## MoP (molybdenum phosphide) [P-6m2], Pd_i
r²SCAN results
QTAIM atomic charge q(Pd): -0.83 e
Pd magnetic moment: 0 μB
trace of the relaxation volume tensor: 20.9 Å³
nearest Pd–P separation: 2.14 Å
nearest Pd–Mo separation: 2.61 Å

## CuAu-type InGaAs2, Pd_Ga, In and Ga in alternate (001) planes (the real alloy is mostly random), charge +1, atom: Pd with 4 As at 2.41 to 2.47 Å, part of the defect
r²SCAN results
ground-state Bader charge of Pd: -0.10 e